Computed values

Task: estimate the GGA-PBEsol result for random substitution of titanium by aluminum in titanium trialuminide [I4/mmm] (D0₂₂ structure, 6.2 defects per 100 lattice sites, i.e. 25% of the Ti sublattice).
Answer: shortest Ti–Ti distance 3.71 Å, closest Ti···Al contact 2.67 Å and shortest Al–Al distance 2.67 Å

Task: estimate the GGA-PBEsol result for random vacancies on the Si sublattice of titanium disilicide [Cmcm] (Si-site fraction 18%, overall site fraction 12.1/100).
Answer: shortest Ti–Ti distance 2.91 Å, closest Ti···Si contact 2.46 Å and shortest Si–Si distance 2.31 Å

Task: estimate the GGA-PBEsol result for random vacancies on the Ti sublattice of Al2Ti [Cmmm] (Ti-site fraction 19%, overall site fraction 6.2/100).
Answer: shortest Ti–Ti distance 2.90 Å, closest Ti···Al contact 2.65 Å and shortest Al–Al distance 2.64 Å